Calculated properties

r²SCAN+rVV10//rev-vdW-DF2 run on iridium adatom on Si-terminated IrSi(011) (lattice axes b < a < c) bearing 5.1 preadsorbed F atoms per square nanometre, 1.57 nm² cell (remark: the same calculation in rev-vdW-DF2 missed its lab check on clean surfaces; the surface itself rearranges) finished: formation energy relative to Ir(s) = 1.44 eV, weakening of adsorption relative to the clean surface (positive if weaker) = 0.11 eV
r²SCAN ΔSCF on r²SCAN+rVV10 geometries run on hydroxylated m-HfO2(001) slab with 7.6 bridge-bonded OH per nm² of surface, C atom (in C5H5Mg; bonded to H, 2 C and Mg; one of 5 alike) of the adsorbed product of the step O-H* + MgCp2 → O-Mg(C5H5)* + CpH, coverage 0.95 per nm² (remark: not checked against measurements; the product may have lower forms) finished: C 1s binding energy shift relative to C bonded to H, 2 C and Mg in gas-phase MgCp2 = -1.14 eV, initial-state term of the C 1s core-level shift versus C with H, 2 C and Mg neighbours in MgCp2 vapour = -0.19 eV, final-state part of the C 1s XPS binding-energy shift relative to C bonded to H, 2 C and Mg in isolated MgCp2 = -0.95 eV
rev-vdW-DF2//r²SCAN+rVV10 run on F-terminated Si(100)-(2×1), one F per dimer atom, etch step F(g) → F (on its neighbour Si), with the surface's Si-Si parted (the first reaction of F• near the Si-Si dimer bond of (*O)(*Si)(*SiF)SiF; O inserted in one of its back bonds), 1.18 nm² cell (remark: not checked against measurements; its electronic state is in doubt) finished: product energy with respect to the separated reactants = -3.87 eV
PBEsol on rescaled r²SCAN geometries run on Cu3Al (Pmmn), free-standing 0.64 nm thick (010) film, with the a axis shorter than b, 5 atomic layers, both faces Al/Cu-terminated, 300 K, current along [100] (remark: not checked against measurements) finished: ballistic Landauer conductance per unit width at μ − E_F = -0.2 eV = 9.23 G₀/nm, ballistic Landauer conductance per unit width at μ − E_F = -0.1 eV = 9.63 G₀/nm, ballistic Landauer conductance per unit width at μ − E_F = +0.1 eV = 8.70 G₀/nm, ballistic Landauer conductance per unit width at μ − E_F = +0.2 eV = 8.28 G₀/nm
HSE06 run on H_i near the SiO2/4H-SiC(0001) and (000-1) interfaces (structure model 3), 3.1 Å into the amorphous SiO2 from interface 1, the Si face, (0001), of 4H-SiC against SiO2, bonded to 1 O at charge +1, bonded to 1 Si at charge -1 (remark: one site in one model; its depth differs with its charge; this method missed its lab check; includes rebonding) finished: configuration-coordinate difference ΔQ between the +1 and -1 charge states = 10.3 amu^½ Å
TASK run on an O vacancy near the interface of orthorhombic HfO2(100) on amorphous SiO2, 1.8 Å into the orthorhombic HfO2 from interface 1, at a site bonded to 3 Hf (remark: one site in one model; a metastable level in HSE06; the same calculation in HSE06 missed its lab check) finished: CTL (+1/0) relative to the o-HfO2 VBM = 3.65 eV, CTL (0/-1) relative to the o-HfO2 VBM = 4.68 eV, CTL (-1/-2) relative to the o-HfO2 VBM = 4.34 eV
r²SCAN with semicore states run on amorphous In-Zn oxide (In:Zn = 2:1), In atom (bonded to 6 O at 2.12 to 2.25 Å), defect-free, quenched sample 8 (remark: such values missed their lab check, which had only other elements; a learned potential made the glass) finished: C_Q(¹¹⁵In) = 131 MHz
transition-state theory with Eckart tunneling on PW6B95-D3(BJ)//ωB97X-D3(BJ) run on gas-phase insertion MoH2(EtCp)2 + SiH2 → MoH(EtCp)2(SiH3) (remark: the same calculation in ωB97M-V missed its lab check on rates; in ωB97M-V at 300 °C it's limited by collisions, so only an upper bound; overstated, as the saddle lies below the reactants; may be far slower at low pressure) finished: log₁₀ of the second-order rate constant (cm³ molecule⁻¹ s⁻¹) in the infinite-pressure limit at 100 °C = -9.4, log₁₀ of the second-order rate constant (cm³ molecule⁻¹ s⁻¹) in the infinite-pressure limit at 200 °C = -9.3, log₁₀ of the second-order rate constant (cm³ molecule⁻¹ s⁻¹) in the infinite-pressure limit at 300 °C = -9.3, log₁₀ of the second-order rate constant (cm³ molecule⁻¹ s⁻¹) in the infinite-pressure limit at 400 °C = -9.2
r²SCAN run on amorphous oxide of Ga and Zn in the atomic ratio 1:1, O atom (bonded to 2 Ga and 1 Zn; 3.62 Å from the defect) at an O vacancy (charge 0; the missing O was bonded to 3 Ga; nearest metals Ga at 1.6 Å, Ga at 1.7 Å, Ga at 2.4 Å, Zn at 3.0 Å and Zn at 3.4 Å) (remark: not checked against measurements; a learned potential made the glass; with the core hole its sign may differ) finished: initial-state chemical shift of the O 1s binding energy from its mean in the defect-free film = -0.49 eV, O 1s BE shift (initial state only, same atom, defective minus pristine) = 0.04 eV
harmonic transition-state theory on RPBE//rev-vdW-DF2 run on SiH4* dissociation to SiH3* + H* on the (111) face of Si-terminated CoSi2 carrying 1.3 ⁱPr-amd per nm², 1.49 nm² cell, iPr-amd: N,N'-diisopropylacetamidinate finished: log10 of the reverse rate constant in s⁻¹ at 300 °C, per site at unit coverages = -1.9, log10 of the reactive sticking coefficient at 300 °C, neglecting site blocking by the layer = -15.2
RPBE//rev-vdW-DF2 run on conversion of adsorbed CH2CH(CH)O and adsorbed oxygen into adsorbed CHCH(CH)O and adsorbed OH on Ir(100) finished: E_a relative to separately adsorbed reactants = 1.09 eV
RPBE run on Re diffusion along the Σ3 (112)[1-10] symmetric tilt grain boundary in bcc Mo (remark: the same calculation in r2SCAN missed its lab check) finished: Q along [1-10] (formation + migration) = 3.85 eV, Q along [11-1] (formation + migration) = 3.68 eV, activation energy difference relative to bulk diffusion, along the easiest direction = -0.37 eV, lowest grain-boundary diffusion activation energy relative to bulk, including the segregation energy = -0.51 eV
ωB97M-V/SMD//B3LYP-D4 with no outer waters and a literature proton hydration energy run on dissociation of [Pb(C5H7O2)(H2O)3]⁺ into [Pb(C5H7O2)(OH)], 2 H2O and H⁺ in aqueous solution, ligand, in any protonation state: acetylacetonate (remark: this method missed its lab check; the method's mean absolute error on like measurements is 4.1 log units) finished: ionisation constant pKa at 25 °C = 5.8, ΔG° of reaction at 25 °C = 33.4 kJ mol⁻¹
HSE06+D3(BJ)//r²SCAN+rVV10 run on 6-atom Fe cluster on β-Si3N4(10-10) with 4.5 NH2 and 4.5 NH per nm², lowest form found, unreacted with the surface (remark: the same calculation in r2SCAN+rVV10 missed its lab check; the program warned about an electronic state) finished: E_bind per atom, free-atom reference (positive = stable) = 2.09 eV
DD-PBE0 on HSE06 geometries run on baddeleyite (zirconia), Mn_Zr, charge +2, spin 1/2, about C1 symmetry, nucleus: Zr with 7 O at 2.03 to 2.33 Å, 3.94 Å from the atom with the most spin (remark: not checked against measurements; the ground state is unsure; may be spin-contaminated) finished: ⁹¹Zr quadrupole coupling constant C_Q = -47.2 MHz
r²SCAN+rVV10 with PBEsol's Born charges and ε∞ run on perovskite BaTiO3 with 4 K for Ba and 4 Ta for Ti in 8 formula units, one quasi-random cell, stress-free, space group Cc, pseudocubic axes a ≤ b ≤ c, single domain at 0 K and fixed strain (remark: this method missed its lab check; the cell is polar, so this may be a frozen ferroelectric's response) finished: minimum principal static relative permittivity = 64.5, second-largest principal static dielectric constant = 70.1, maximum principal static relative permittivity = 104
PBE0-D3(BJ)/SMD//B3LYP-D4 run on the aqueous oxidation of the Ge-Si bond of GeH2-Si on an edge of a ten-atom cage cut from silicon and capped with H, as on a (100) face, with Si elsewhere (a cluster model of SiGe) by peracetic acid, 3 further explicit waters, etchant at 1 mol/L, multistep oxidation (remark: this method missed its lab check) finished: G_rel of the reactant complex (RC) at 25 °C, with the infinitely separated reactants set to zero = 21.8 kJ mol⁻¹, Gibbs free energy change at 25 °C from the separated reactants to transition state 1 (Si-O bond-forming step) = 98.2 kJ mol⁻¹, Gibbs energy change on forming the intermediate (bond not yet broken) from the isolated reactants at 25 °C = 95.7 kJ mol⁻¹, Gibbs energy of the second transition state relative to the separated reactants (Ge-O forms, Ge-Si breaks, O-O breaks and H transfer, 25 °C) = 104.7 kJ/mol, G(product complex) − G(separated reactants) at 25 °C = -359.2 kJ mol⁻¹
r²SCAN+rVV10 run on Li-substituted polar orthorhombic HfO2 with Li on 6.25% of cation sites and 4.69% of the O sites vacant to compensate it, stress-free, one quasi-random Hf30Li2O61 cell, single domain, axis 1 the long one and 3 along the polarization as counted from fluorite (remark: not checked against measurements) finished: piezoelectric strain coefficient d33,f of a laterally clamped film, along c = -0.96 pm/V
r²SCAN run on hcp Ru(0001) / 4 atomic planes of W2N (fcc metal with ordered N in half of its octahedral holes)(001) / hcp Ru(0001) junction, listed from the bottom up, matched at 15:5:15 surface cells, strained by up to 2.4%, each crystal's close-packed rows turned from the last one's by 4° then 4° (remark: this method missed its lab check; an idealized interface; a layer is distorted or partly rebuilt; it has moments that may be an artifact; a lower structure may exist) finished: work of adhesion of the interface between the lower Ru and the W2N layer = 4.72 J m⁻²
DLPNO-CCSD(T)/CBS//B3LYP-D4 plus ωB97M-V/SMD solvation run on aqueous Si(OSiH3)(OH)2-OSiH3 + F⁻ reaction (Si–O cleavage, SiO2 cluster model), 1 further explicit water, etchant at 1 mol/L, associative path (remark: this method missed its lab check; the change with temperature is unreliable; with so few waters the barrier may be far off) finished: lg(k/s⁻¹) per bond from Eyring theory at 80 °C and c(etchant) = 1 mol/L = 5.9
HSE06 ΔSCF on r²SCAN geometries run on amorphous InGaZnO_x (In/Ga/Zn molar ratio 1/1/2), Ga atom (neighbours O at 1.86, 1.93, 2.01 and 2.02 Å; H at 1.64 Å; nearest metal Zn at 3.11 Å; 1.64 Å from the defect) at interstitial H (charge -1; as H on metal; nearest metals Ga at 1.6 Å, In at 2.2 Å, Zn at 2.6 Å, Zn at 2.7 Å and Ga at 3.6 Å) (remark: not checked against measurements; a learned potential made the glass; usually not the lowest form at this charge; includes a lasting rearrangement of the glass; without the cell's charged background, about 0.2 eV higher per unit of positive charge) finished: Ga 2p XPS binding energy shift vs. the mean over Ga atoms in the defect-free film = -0.22 eV
r²SCAN+rVV10 run on La-substituted polar orthorhombic Hf0.25Zr0.75O2 with La on 12.5% of cation sites and 3.12% of the O sites vacant to compensate it, stress-free, one quasi-random Zr21Hf7La4O62 cell, single domain, axis 1 the long one and 3 along the polarization as counted from fluorite (remark: not checked against measurements; the polar phase is strongly distorted) finished: stiffness coefficient C44 = 68 GPa, stiffness coefficient C55 = 61 GPa, stiffness coefficient C66 = 78 GPa
HSE06-D3(BJ)//r²SCAN+rVV10 run on single-silanol-terminated (101) surface of α-cristobalite SiO2 with a hydroxyl density of 4.9 nm⁻², etch step (*NH)Si(CH3)3 + HF(g) + H2O(g) → *NH2 + H2O(g) + SiF(CH3)3(g) (HF breaking the last Si-N back bond, with H2O as the proton's relay), 1.63 nm² cell (remark: not checked against measurements; a better way to the gas may need less) finished: total desorption energy of the two gaseous products = 1.21 eV
r²SCAN+rVV10 run on hydrogenated amorphous silicon carbon nitride (SiCN:H) with 21 at.% H (model composition Si46N32C26H28), reaction Si-N + H2 → Si-H + H-N of one molecule with one Si-N bond, at one 1.81 Å bond picked as typical, with the attacked Si bonded to 3 N and 1 C, and the leaving N to 3 Si at angles of 113° and 121° to the bond, at the transition state (remark: the glass is a bond-switching model; other bonds change too) finished: imaginary-mode wavenumber with the rest of the host held rigid = 1380 cm^-1, distance of the departing nitrogen atom from the attacked silicon atom = 2.06 Å, distance between the attacked Si and the attacking H of the molecule = 1.75 Å, distance between the molecule's attacking and transferred hydrogen atoms = 1.00 Å, r(leaving N···transferred H) = 1.32 Å